Task: estimate the r2SCAN result for AlF<sub>5</sub>Rb<sub>2</sub> [P4/mmm].
Answer: magnetization M 0.00 Bohr magnetons per atom

Task: estimate the r2SCAN result for CaGd<sub>2</sub>O<sub>4</sub> [Fd-3m].
Answer: average volume per atom 16.5 Å3/atom

Task: estimate the r2SCAN result for Rh<sub>4</sub>SbSn [Pmn2<sub>1</sub>].
Answer: heat of formation -0.37 eV atom⁻¹

Task: estimate the r2SCAN result for UCoSn [P-62m].
Answer: hyperbolic bandwidth 0.00 eV, C*<sub>ab</sub> 4, perceptual lightness L* 79.1, a* (+ red, − green) -2, yellowness (b*) 4 and minimum plasma energy over polarizations 1.64 eV